Calculated properties

Rb2ZnCl2Br2 (space group I4/mmm) was studied in DFT-LDA, where its compression modulus equals 28 GPa.